Computed values

compound	symmetry	theory	magnetic moment [μ_B/atom]
O<sub>4</sub>SrTa<sub>2</sub>	Pbcm, No. 57	hybrid DFT (HSE06)	0.00
OsSTe	P2<sub>1</sub>3, No. 198	DFT (r2SCAN)	0.00
rock-salt zirconium carbide	-	DFT (r2SCAN)	0.00
Hf<sub>2</sub>N<sub>7</sub>Ti<sub>6</sub>	Fm-3m, No. 225	DFT (r2SCAN)	0.00
BIr<sub>36</sub>Zn<sub>36</sub>	P3m1, No. 156	DFT (r2SCAN)	0.00
CNTh	C2/m, No. 12	DFT (r2SCAN)	0.00
AgZn6AlTe2S6	Pmn21	DFT (r2SCAN)	0.00
Ca<sub>2</sub>O<sub>8</sub>Zr<sub>3</sub>	C2/m, No. 12	hybrid DFT (HSE06)	0.00
Sr2C3	C2/m	r2SCAN+rVV10	0.00
YMg2B2N4Br	P-3m1	DFT (r2SCAN)	0.00
AgCu2SbTe4	I-42m	r2SCAN+rVV10	0.00
Y4Rh3Pt9	R-3m	DFT (r2SCAN)	0.00
Ba<sub>4</sub>CaH<sub>12</sub>Mg	P-3m1, No. 164	PBE0	0.00
CdIn<sub>3</sub>NaP<sub>6</sub>S<sub>18</sub>	R3, No. 146	r2SCAN+rVV10	0.00
Cd2BeTe3	P21/c	r2SCAN+rVV10	0.00
Lu8O11	P1	DFT (r2SCAN)	0.00